Simulation summary

Formula & Symmetry & Case & Functional & Remark & Result & experiment \\
\hline
PbZnCu2S4 & #82 & (100) face, 13.9 Å film & revPBE+D3(BJ) & - & D(E) averaged from about 0.2 eV below to about 0.2 eV above EF 0.663 states/eV per atom & - \\
Sn2KCl5 & #140 & - & PBE & - & E_form -1.3 eV atom⁻¹ & - \\
Al2NP & #166 & - & r2SCAN & - & D(E) averaged from about 0.2 eV below to about 0.2 eV above EF 0.181 states/eV per atom; mean magnitude of the group velocity on the Fermi surface 8.370 10⁵ m/s & - \\
ZnSn3O4 & #25 & - & LDA & - & E_form -1.4 eV atom⁻¹ & - \\
TaYO4 & #12 & - & PBE & - & compression modulus 147 GPa & - \\
t-ZrO2 & - & (100) face, 16.3 Å film & PBE & - & computed band-gap energy 3.4 eV & bulk ZrO2 (tetragonal, P42/nmc): band gap 5.8 eV \\
MoSiC2 & #186 & - & PBEsol & doubtful: the average over energy may be far from the value at the Fermi level itself, and can even change the other way & D(E) averaged from about 0.4 eV below to about 0.4 eV above EF 0.448 states/eV per atom & - \\
ordered Hg0.5Zn0.5S & #156 & - & PBEsol & - & compression modulus 66 GPa & - \\
Ge5SnSiC5 & #6 & - & PET-OMat-S (machine-learned potential) & - & atomic volume 14 A^3/atom & - \\
zinc-blende BP & F-43m & - & SevenNet-l3i5 (machine-learned potential) & - & polycrystalline longitudinal sound velocity 8.442 km s⁻¹; transverse sound velocity vt of the polycrystalline aggregate 4.296 km s⁻¹; elastic Debye temperature θD 630.7 K & Debye temperature 985 K \\
Ag & - & substitutional cadmium impurity, 1 in 27 & PET-OMat-S (machine-learned potential) & - & ΔE_sub -0.3 eV & - \\
PdCo6AgIn4 & Pmm2 & - & PBE & - & atomic volume 17 A^3/atom & - \\
MgGeN2 & #156 & (11-20) face, 9.7 Å film & PBE & - & ionisation energy 4.8 eV & - \\
Nb2TaC3 & #71 & (001) face, 9.5 Å film & PBE & - & average nearest-neighbor distance 2.171 Å; distance between the top and bottom atomic planes of the slab 7.927 Å; minimum interatomic distance 2.098 Å & - \\
C40 VSi2 & #181 & (0001) face, 8.5 Å film & PBEsol & doubtful: it includes the strain energy of another functional's geometry & surface energy 2.5 J/m² & - \\
SnSi2 & P3m1 & (11-20) surface, 6.2 Å film, hydrogen-capped & r²SCAN+D3(BJ) & - & CBM depth below vacuum 3.2 eV & - \\